DFT results

Formula	Case	Method	Remark	Result
amorphous multicomponent oxide with In, Ga and Zn cations in a mole ratio of 5:1:6	nearest metal to an H on metal at an O vacancy holding one H (charge +1)	LAK ΔSCF on r2SCAN geometries	not checked against measurements; a learned potential made the glass; without the cell's charged background, about 0.2 eV higher per unit of positive charge	average Ga 2p chemical shift at 6 gallium sites from the mean gallium binding energy in the defect-free film 0.22 eV; ΔEB(Ga 2p) relative to the Ga average in the defect-free film (minimum of 6 Ga sites) -0.10 eV; highest gallium 2p binding-energy shift among the 6 sites occupied by gallium, with that element's mean in the defect-free film taken as zero 0.51 eV
amorphous In-Ga-Zn oxide (In:Ga:Zn = 2:1:3)	Ga atom (with a share of the trapped electrons; neighbours O at 1.83, 1.94 and 1.98 Å; nearest metal In at 2.70 Å; 3.02 Å from the defect) at an O vacancy holding one H (charge -1; as H on metal; the missing O was bonded to 2 In, 1 Ga and 1 Zn; nearest metals In at 2.0 Å, In at 2.2 Å, Zn at 2.5 Å, Ga at 3.0 Å and Zn at 3.1 Å)	HSE06 ΔSCF on r2SCAN geometries	not checked against measurements; a learned potential made the glass; metals trap two of the electrons, and in HSE06 such forms are almost never as stable as charge +1; without the cell's charged background, about 0.2 eV higher per unit of positive charge	Ga 2p BE shift vs. mean Ga BE of the defect-free film -0.43 eV
a-SiO₂/a-InGaZnO₄ stack	Ga atom (bonded to 5 O at 1.87 to 2.04 Å; bonded to the added O; 3.0 Å into the amorphous InGaZnO4 from the interface) at interstitial O (charge -2; 1.8 Å into the amorphous InGaZnO4 from the interface) in a stack	PBEsol ΔSCF on HSE06 geometries	atoms' shifts narrowly missed their lab check; one small model of the interface; includes a wider rearrangement of the stack	gallium 2p binding energy minus its average over the interior of the amorphous InGaZnO₄ lacking the defect -0.91 eV; initial-state contribution to the Ga 2p core-level shift relative to the mean line position inside defect-free amorphous InGaZnO₄ -1.00 eV; final-state contribution to the Ga 2p core-level shift relative to the mean line inside defect-free amorphous InGaZnO₄ 0.09 eV
Al₀.₂₅Ga₀.₇₅N(0001)–Al₂O₃ interface structure	Ga atom (bonded to 1 O at 1.84 Å and 3 N at 1.94 Å; bonded to the added O; 1.1 Å into the Al0.25Ga0.75N from the interface at the Ga face (0001) of Al0.25Ga0.75N) at a Ga dangling bond (backed by three N) with added OH (charge 0; 0.3 Å into the amorphous Al2O3 from the interface at the Ga face (0001) of Al0.25Ga0.75N) in a stack	r2SCAN ΔSCF on HSE06 geometries	atoms' shifts narrowly missed their lab check; one small model of the interface; the glass has partly ordered	ΔBE(Ga 2p) vs. the interior average of defect-free Al₀.₂₅Ga₀.₇₅N 0.22 eV
amorphous Al₂O₃ on (2̄01) β-Ga₂O₃	Ga atom (bonded to 1 H at 1.57 Å and 3 O at 1.88 to 1.93 Å; bonded to the added H; 0.2 Å into the β-Ga2O3 from the interface) at interstitial H (charge -1; 1.1 Å into the amorphous Al2O3 from the interface) in a stack	PBEsol ΔSCF on HSE06 geometries	atoms' shifts narrowly missed their lab check; one small model of the interface; the glass has partly ordered	Ga 2p core-level shift relative to the same atom in the defect-free structure -1.14 eV; ΔEB^initial(Ga 2p) vs. the same atom without the defect -0.90 eV; final-state (screening) contribution to the Ga 2p binding energy shift relative to the same atom in the defect-free structure -0.24 eV
Ga-terminated GaSb(001) capped with Al₂O₃	Ga atom (bonded to 1 H at 1.72 Å, 2 O at 1.95 to 2.03 Å and 2 Sb at 2.72 Å; 0.9 Å into the GaSb from the interface) in a stack	r2SCAN ΔSCF on HSE06 geometries	atoms' shifts narrowly missed their lab check; one small model of the interface	core-level shift (CLS) of Ga 2p from its mean binding energy at interior sites of the GaSb 0.25 eV
amorphous Ga-Zn-O with Ga:Zn = 2:1	Ga atom (with a share of the trapped electrons; neighbours O at 1.86, 1.87 and 1.92 Å; nearest metal Ga at 2.43 Å; 2.77 Å from the defect) at an O vacancy (charge 0; the missing O was bonded to 3 Ga; nearest metals Ga at 1.4 Å, Ga at 2.2 Å, Ga at 2.8 Å, Zn at 3.3 Å and Ga at 3.3 Å)	r2SCAN ΔSCF	not checked against measurements; a learned potential made the glass	Ga 2p BE shift vs. mean Ga BE of the defect-free film -0.67 eV
ZB GaAs	substitutional Mg on the Ga site neighboring Ga on the As site, charge -1, atom: Ga with 3 Ga at 2.38 Å and 1 Mg at 2.93 Å, part of the defect	HSE06 ΔSCF on r2SCAN geometries	such values missed their lab check, which had only other elements; one k-point can split like atoms by about 0.3 eV; less sure, as charge may have moved towards the hole	Ga 2p XPS chemical shift relative to the defect-free host -0.94 eV
amorphous Ga-Zn-O with Ga:Zn = 5:1	Ga atom (neighbours O at 1.92, 1.95, 2.06 and 2.09 Å; H at 1.54 Å; nearest metal Ga at 3.02 Å; 1.54 Å from the defect) at an O vacancy holding one H (charge -1; as H on metal; the missing O was bonded to 3 Ga; nearest metals Ga at 1.6 Å, Ga at 1.7 Å, Ga at 2.1 Å, Ga at 3.2 Å and Ga at 3.6 Å)	r2SCAN ΔSCF	not checked against measurements; a learned potential made the glass; metals trap two of the electrons; without the cell's charged background, about 0.2 eV higher per unit of positive charge	Ga 2p BE shift vs. mean Ga BE of the defect-free film -0.39 eV
wurtzite GaN	substitutional S on the N site neighboring substitutional Be on the Ga site, charge 0, atom: Ga with 3 N at 1.91 to 1.92 Å and 1 S at 2.24 Å, 2.2 Å from the defect	r2SCAN ΔSCF	such values missed their lab check, which had only other elements	Ga 2p XPS chemical shift relative to the defect-free host 0.29 eV; initial-state contribution to the Ga 2p core-level shift relative to the perfect crystal 0.41 eV; core-hole screening component of the gallium 2p XPS chemical shift vs. the defect-free crystal -0.12 eV
amorphous Ga-Zn oxide (Ga:Zn = 1:1)	Ga atom (neighbours O at 1.85, 1.92 and 1.96 Å; H at 1.54 Å; nearest metal Ga at 2.91 Å; 1.54 Å from the defect) at interstitial H (charge -1; as H on metal; nearest metals Ga at 1.5 Å, Zn at 2.8 Å, Zn at 2.9 Å, Ga at 3.1 Å and Ga at 3.2 Å)	r2SCAN ΔSCF	not checked against measurements; a learned potential made the glass; usually not the lowest form at this charge; without the cell's charged background, about 0.2 eV higher per unit of positive charge	Ga 2p BE shift vs. mean Ga BE of the defect-free film -0.47 eV
Si₃N₄ on polar GaN surfaces	Ga atom (bonded to 3 N at 1.92 to 1.93 Å; 2.0 Å from the defect's centre; 5.9 Å into the GaN from the interface at the Ga face (0001) of GaN) at an N vacancy (charge +1; 6.0 Å into the GaN from the interface at the N face (000-1) of GaN) in a stack	HSE06 ΔSCF	atoms' shifts narrowly missed their lab check; one small model of the interface	Ga 2p core-level shift relative to the same atom in the defect-free structure 0.68 eV
amorphous multicomponent oxide with In, Ga and Zn cations in a mole ratio of 1:4:1	Ga atom (with a share of the trapped electrons; neighbours O at 1.85, 1.87 and 1.96 Å; nearest metal Ga at 2.42 Å; 1.59 Å from the defect) at an O vacancy holding one H (charge -1; as H on metal; the missing O was bonded to 3 Ga; nearest metals Ga at 1.6 Å, Ga at 1.7 Å, Ga at 2.1 Å, Ga at 3.4 Å and Ga at 3.5 Å)	r2SCAN ΔSCF	not checked against measurements; a learned potential made the glass; metals trap two of the electrons, and in HSE06 such forms are almost never as stable as charge +1; without the cell's charged background, about 0.2 eV higher per unit of positive charge	Ga 2p BE shift vs. mean Ga BE of the defect-free film -0.75 eV
amorphous In-Ga-O with In:Ga = 1:5	Ga atom (neighbours O at 1.77, 1.87, 1.88 and 2.06 Å; nearest metal Ga at 2.95 Å; 2.31 Å from the defect) at an O vacancy (charge +2; the missing O was bonded to 1 In and 2 Ga; nearest metals Ga at 2.1 Å, Ga at 2.3 Å, In at 2.4 Å, Ga at 3.1 Å and Ga at 3.2 Å)	HSE06 ΔSCF on r2SCAN geometries	not checked against measurements; a learned potential made the glass; includes a lasting rearrangement of the glass; without the cell's charged background, about 0.2 eV higher per unit of positive charge	Ga 2p BE shift vs. mean Ga BE of the defect-free film 0.08 eV
amorphous In-Ga-O with In:Ga = 1:2	Ga atom (neighbours O at 1.82, 1.84, 1.85 and 1.87 Å; nearest metal Ga at 3.01 Å; 2.05 Å from the defect) at an O vacancy (charge +2; the missing O was bonded to 1 In and 2 Ga; nearest metals Ga at 2.0 Å, Ga at 2.1 Å, In at 2.2 Å, Ga at 3.3 Å and Ga at 3.5 Å)	r2SCAN ΔSCF	not checked against measurements; a learned potential made the glass; without the cell's charged background, about 0.2 eV higher per unit of positive charge	Ga 2p BE shift vs. mean Ga BE of the defect-free film 0.44 eV
a-HfO₂/a-InGaZnO₄ stack	Ga atom (bonded to 3 O at 1.85 to 1.92 Å and 1 In at 2.77 Å; 1.5 Å from the defect's centre; 6.8 Å into the amorphous InGaZnO4 from the interface) at an O vacancy (charge 0; 6.3 Å into the amorphous InGaZnO4 from the interface) in a stack	HSE06 ΔSCF	atoms' shifts narrowly missed their lab check; one small model of the interface; includes a wider rearrangement of the stack	Ga 2p core-level shift relative to the same atom in the defect-free structure -0.39 eV
zinc-blende GaSb	Sb-site vacancy, charge -1, atom: Ga with 4 Sb at 2.64 to 2.67 Å, 5.2 Å from the defect	PBEsol ΔSCF on r2SCAN geometries	such values missed their lab check, which had only other elements; metastable, as the same atoms form a lower defect; one k-point can split like atoms by about 0.3 eV	Ga 2p XPS chemical shift relative to the defect-free host -0.28 eV
As-terminated In₀.₅Ga₀.₅As(001) capped with Al₂O₃	Ga atom (bonded to 3 As at 2.41 to 2.45 Å; 3.5 Å from the defect's centre; 2.9 Å into the In0.5Ga0.5As from the interface) at an As dangling bond (backed by one As, one Ga and one In) with O in place of the As (charge 0; 1.5 Å into the In0.5Ga0.5As from the interface) in a stack	r2SCAN ΔSCF on HSE06 geometries	atoms' shifts narrowly missed their lab check; one small model of the interface; the alloy is an ordered stand-in	Ga 2p core-level shift relative to the same atom in the defect-free structure 0.27 eV
amorphous multicomponent oxide with In, Ga and Zn cations in a mole ratio of 4:1:1	Ga atom (neighbours O at 1.86, 1.88 and 1.94 Å; H at 1.55 Å; nearest metal In at 3.01 Å; 1.55 Å from the defect) at an O vacancy holding one H (charge -1; as H on metal; the missing O was bonded to 1 In and 2 Ga; nearest metals Ga at 1.6 Å, In at 1.7 Å, Ga at 2.1 Å, In at 3.5 Å and In at 3.6 Å)	LAK ΔSCF on r2SCAN geometries	not checked against measurements; a learned potential made the glass; it may ionize in a larger cell; metals trap two of the electrons, and in HSE06 such forms are almost never as stable as charge +1; without the cell's charged background, about 0.2 eV higher per unit of positive charge	Ga 2p BE shift vs. mean Ga BE of the defect-free film -0.07 eV
amorphous multicomponent oxide with In, Ga and Zn cations in a mole ratio of 2:3:1	Ga atom (neighbours O at 1.83, 1.91, 1.92 and 1.99 Å; H at 1.76 Å; nearest metal Ga at 2.93 Å; 1.76 Å from the defect) at an O vacancy holding one H (charge -1; as H on metal; the missing O was bonded to 1 In, 2 Ga and 1 Zn; nearest metals Zn at 1.6 Å, Ga at 2.0 Å, Ga at 2.1 Å, In at 2.5 Å and Ga at 2.9 Å)	HSE06 ΔSCF on r2SCAN geometries	not checked against measurements; a learned potential made the glass; it may ionize in a larger cell; metals trap two of the electrons, and in HSE06 such forms are almost never as stable as charge +1; without the cell's charged background, about 0.2 eV higher per unit of positive charge	Ga 2p BE shift vs. mean Ga BE of the defect-free film -0.39 eV
SiO₂ on polar GaN surfaces	Ga atom (bonded to 3 N at 1.87 to 1.89 Å; 3.1 Å from the defect's centre; 1.1 Å into the GaN from the interface at the Ga face (0001) of GaN) at an O vacancy with added F (charge +1; 1.0 Å into the amorphous SiO2 from the interface at the Ga face (0001) of GaN) in a stack	HSE06 ΔSCF	atoms' shifts narrowly missed their lab check; one small model of the interface	Ga 2p core-level shift relative to the same atom in the defect-free structure 0.73 eV
amorphous Ga2O3	Ga atom (with a share of the trapped electrons; neighbours O at 1.95, 1.97 and 2.05 Å; nearest metal Ga at 2.46 Å; 1.43 Å from the defect) at an O vacancy (charge 0; the missing O was bonded to 3 Ga; nearest metals Ga at 1.4 Å, Ga at 1.5 Å, Ga at 2.8 Å, Ga at 3.2 Å and Ga at 3.3 Å)	r2SCAN ΔSCF	not checked against measurements; a learned potential made the glass	Ga 2p BE shift vs. mean Ga BE of the defect-free film 0.04 eV
amorphous multicomponent oxide with In, Ga and Zn cations in a mole ratio of 2:1:1	metal with a share of the trapped electrons at an O vacancy holding one H (charge -1; with two electrons trapped on metals)	LAK ΔSCF on r2SCAN geometries	not checked against measurements; a learned potential made the glass; without the cell's charged background, about 0.2 eV higher per unit of positive charge; most sites may ionize in a larger cell; some sites aren't minima in HSE06; some sites include a lasting rearrangement of the glass; most sites are probably less stable than at charge +1	average Ga 2p chemical shift at 21 gallium sites from the mean gallium binding energy in the defect-free film -0.47 eV; ΔEB(Ga 2p) relative to the Ga average in the defect-free film (minimum of 21 Ga sites) -1.13 eV; highest gallium 2p binding-energy shift among the 21 sites occupied by gallium, with that element's mean in the defect-free film taken as zero 0.04 eV; average Ga 2p binding energy shift of the 16 Ga atoms coordinated by 3 O, with respect to the Ga average in the defect-free film -0.56 eV; average Ga 2p binding energy shift of the 3 Ga atoms coordinated by 4 O, with respect to the Ga average in the defect-free film -0.21 eV; average In 3d chemical shift at 33 indium sites from the mean indium binding energy in the defect-free film -0.50 eV
a-HfO₂/a-InGaZn₄O₇ stack	Ga atom (bonded to 3 O at 1.84 to 1.97 Å; 1.5 Å from the defect's centre; 3.8 Å into the amorphous InGaZn4O7 from the interface) at an O vacancy (charge 0; 2.7 Å into the amorphous InGaZn4O7 from the interface) in a stack	HSE06 ΔSCF	atoms' shifts narrowly missed their lab check; one small model of the interface	gallium 2p binding energy minus its average over the interior of the amorphous InGaZn₄O₇ lacking the defect -0.44 eV